| Compound | Space group | System | Functional | Remark | Result |
|---|---|---|---|---|---|
| Li2LaBiSeS3 | Pm, No. 6 | - | r²SCAN | doubtful | average electron effective mass 0.45 m_e |
| BaRh2GaAs | I4mm, No. 107 | +1% biaxial strain in the (100) plane | r²SCAN | - | calculated band-gap energy 0.00 eV |
| Fe7Ga | I4/mmm | +3% biaxial strain in the (110) plane, other dimensions held | r²SCAN | - | mean nearest-neighbor separation 2.528 Å; min. Fe–1NN distance 2.517 Å; longest Fe bond length in the first coordination shell 3.042 Å |
| Pb2Si | P3m1, No. 156 | - | SCAN | doubtful: it includes the strain energy of another functional's geometry | E_form 0.32 eV per atom |